DFT results

Formula, System, Theory, Remark, Result
surface reaction MoO(NH3)Cl4(ads) → MoO(HCl)(NH2)Cl3(ads) on Mo/N-terminated β-Mo2N(001), -, optB88-vdW//rev-vdW-DF2, this method puts whole depositions too far uphill, "surface reaction energy ΔE, each adsorbate in its own cell 1.63 eV"
β-Si3N4(0001) with 6.0 Cl and 6.0 NH per nm², "etch step (*N)2SiCl2 + HCl(g) → (*N)SiCl3 + *NH (HCl breaking the Si-N back bond; once the site has reacted with 1 HCl; the site also has a dative bond to *NH2), 1.50 nm² cell", HSE06-D3(BJ)//r2SCAN+rVV10, not checked against measurements; other bonds change too, product energy relative to the separated reactants at the best site found -1.21 eV
ZnF2(110) slab, "ligand transfer F* + AlCl(CH3)2 → Cl* + AlF(CH3)2, which hands Cl to a top Zn atom (originally bonded to 5 F; already with 1 Cl in place of as many F), 1.65 nm² slab cell", rev-vdW-DF2//r2SCAN+rVV10, not checked against measurements; other bonds change too; the product has a lower form, reaction energy ΔE = E(separated products) − E(separated reactants) 0.36 eV; desorption energy of the volatile product 1.77 eV
the reaction CoF2* → CoF* + F* on Co/Si-terminated CoSi2(110), -, r2SCAN+rVV10//rev-vdW-DF2, this method puts whole depositions too far uphill, "surface reaction energy ΔE, each adsorbate in its own cell -1.08 eV"
amorphous phase of InGaZnO4, "reaction Ga-O + H2O → Ga-OH + H-O of one molecule with one Ga-O bond, for a representative 1.84 Å bond between the Ga under attack (bound to 4 O) and the leaving-group O (bound to 2 Ga and 1 Zn, at 118° and 122° to the bond)", rev-vdW-DF2 on r2SCAN+rVV10 geometries, the same calculation in r2SCAN+rVV10 missed its lab check on reaction energies; a learned potential made the glass; other bonds change too; the search is unsure in glasses with a metal; the attacked bond doesn't fully break; includes a lasting rearrangement of the glass, E(product) − E(empty glass) − E(free molecule) 0.91 eV
elementary step SiF4* → SiF3* + F* on the Si-terminated (210) surface of HfSi (cell with b < c < a), -, rev-vdW-DF2, not checked against measurements, "surface reaction energy ΔE, each adsorbate in its own cell -1.02 eV"
reaction Al(N(CH3)2)(acac)* → Al(acac)* + N(CH3)2* on Al/Cu-terminated θ-CuAl2(101), acac: acetylacetonate, RPBE//rev-vdW-DF2, this method puts whole depositions too far uphill, "surface reaction energy ΔE, each adsorbate in its own cell 0.50 eV"
Ge(110) whose top-layer Ge atoms each carry one F, "etch step (*Ge)GeF3 + F(g) → *Ge• + GeF4(g) (F• breaking the last Ge-Ge back bond; once the site has reacted with 2 F2), 1.36 nm² slab cell", rev-vdW-DF2//r2SCAN+rVV10, not checked against measurements; other bonds change too, "reaction energy ΔE = E(separated products) − E(separated reactants) -3.70 eV; energy of reaction from the isolated reactants to the adsorbed products, without desorption -4.06 eV; desorption energy of the volatile product 0.36 eV"
the reaction SiH3Cl* → SiH2Cl* + H* on Si-terminated tetragonal MoSi2(112) precovered with 19.4 Mo per nm², 1.24 nm² cell, r2SCAN+rVV10//rev-vdW-DF2, not checked against measurements; an adsorbed state may be short-lived; it may split as it lands, "surface reaction energy ΔE, each adsorbate in its own cell -2.55 eV"
the reaction Hf(NH2)(Cp)* → HfCp(NH)* + H* on Hf/N-terminated HfN(100), -, optB88-vdW//rev-vdW-DF2, this method puts whole depositions too far uphill, "surface reaction energy ΔE, each adsorbate in its own cell -0.35 eV"
reaction cyclo[C(CH3)CH(Si)CHCHCH]* → (MeCp)* + Si* on Sc/Si-terminated ScSi(010) (axes c < a < b), -, optB88-vdW//rev-vdW-DF2, not checked against measurements, "surface reaction energy ΔE, each adsorbate in its own cell -1.53 eV"
elementary step Al(C2H5)2Cl* + * → Al(C2H5)Cl* + C2H5* on Al-terminated NiAl(100), -, optB88-vdW//rev-vdW-DF2, this method puts whole depositions too far uphill, "surface reaction energy ΔE, each adsorbate in its own cell -0.55 eV"
amorphous phase of HfSiO4, "reaction Si-O + CH3OH → Si-OCH3 + H-O of one molecule with one Si-O bond, local geometry of one site selected for a low transition state: Si–O 1.6 Å, Si–O–Si 130°, 4 O nearest neighbours at the attacked Si, 2 Si at the leaving O", PBE0-D3(BJ) on r2SCAN+rVV10 geometries, the same calculation in r2SCAN+rVV10 missed its lab check on reaction energies; a learned potential made the glass; the search is unsure in glasses with a metal; the molecule splits at another bond first; the attacked bond doesn't fully break, E(product) − E(empty glass) − E(free molecule) -0.80 eV
dissociation step *CH2CH → *CH2 + *CH on the (100) facet of Ir, -, r2SCAN+rVV10//rev-vdW-DF2, not checked against measurements, "surface reaction energy ΔE, each adsorbate in its own cell -0.49 eV"
CH3OH* dissociation to CH3O* + H* on (CH3)3CN/Mo(110) with 2.9 (CH3)3CN species/nm², slab cell with a surface area of 1.75 nm², optB88-vdW//rev-vdW-DF2, not checked against measurements, "surface reaction energy ΔE, each adsorbate in its own cell -1.64 eV"
the reaction HCOOH* → HCOO* + H* on Ru(0001) precovered with 2.9 tmm per nm², "1.02 nm² cell, tmm: trimethylenemethane", rev-vdW-DF2, not checked against measurements, "surface reaction energy ΔE, each adsorbate in its own cell -0.94 eV"
SiO2 (amorphous) with 2.1 × 10¹⁴ OSiMe3/cm² and 2.1 × 10¹⁴ OH/cm², "etch step (*O)3Si(OH) + HF(g) + NH3(g) → (*O)2SiF(OH) + *OH + NH3(g) (HF breaking the Si-O back bond, with NH3 as the proton's relay), reaction site: Si, initial bonds to O: 1.60, 1.61, 1.62 and 1.65 Å, bond broken: 1.61 Å, cell area: 1.45 nm²", r2SCAN+rVV10, not checked against measurements; one patch of a glass that a learned potential made; one site of one small amorphous model, reaction energy ΔEr (free reactants → free products) 0.70 eV; ΔE on going from isolated reactants to isolated products at the preferred site among those tested -1.02 eV; ΔE_rxn from isolated reactants to adsorbed products (before desorption) 0.07 eV
the reaction AlH(acac)* → Al(acac)* + H* on Al/Ru-terminated RuAl(110), acac: acetylacetonate, optB88-vdW//rev-vdW-DF2, this method puts whole depositions too far uphill, "surface reaction energy ΔE, each adsorbate in its own cell 0.22 eV"
amorphous SiO2 with one OH group to six Si (modelled as Si36O75H6), "reaction Si-O + H2S → Si-SH + H-O of one molecule with one Si-O bond, mean over 3 typical bonds", PBE0-D3(BJ) on r2SCAN+rVV10 geometries, the same calculation in r2SCAN+rVV10 missed its lab check on reaction energies; the glass is a bond-switching model; at some sites the attacked bond doesn't fully break, E(product) − E(empty glass) − E(free molecule) 1.45 eV
bare Ni(111), "etch step HCl(g) → Cl (on 3 Ni) + H (on 3 Ni) (HCl breaking its H-Cl bond), 0.83 nm² cell", r2SCAN+rVV10, not checked against measurements, energy of the product relative to the separated reactants -2.16 eV
dissociation of adsorbed CHC into adsorbed C2 and H on the Si/Ti-terminated Ti5Si3(0001) surface, -, RPBE//rev-vdW-DF2, not checked against measurements; the program warned about an electronic state; an adsorbed atom has sunk below the surface, "surface reaction energy ΔE, each adsorbate in its own cell -0.96 eV"
reaction Al(N(CH3)2)(Cp)* → Al(Cp)* + N(CH3)2* on Al-terminated D023-ZrAl3(110), -, RPBE//rev-vdW-DF2, this method puts whole depositions too far uphill, "surface reaction energy ΔE, each adsorbate in its own cell -0.38 eV"
"Si(100)-(2×1), with one Cl on each dimer atom", "etch step (*O)(*Si)(*SiCl)SiCl + Cl(g) → Si-Cl-Si, with the radical bridging the two atoms whose bond has parted (Cl• breaking the Si-Si dimer bond; O inserted in one of its back bonds), 1.18 nm² cell", rev-vdW-DF2//r2SCAN+rVV10, not checked against measurements; the product isn't quite the equation's; without the halogen atom's spin-orbit coupling, "lowest reaction energy found among the sites, separated reactants to product -1.89 eV"
hydrogen-covered germanium (001) 2×1 surface, "reaction H* + H* → H2(g) (recombinative desorption) at neighbouring atoms of two dimers in one row (Ge-H and Si-H), in-plane supercell area 2.56 nm²", HSE06-D3(BJ)//r2SCAN+rVV10, not checked against measurements, ΔE to the non-interacting products (reaction energy) 2.02 eV; energy change of reaction up to the adsorbed products 1.94 eV; desorption energy of the gas-phase product 0.08 eV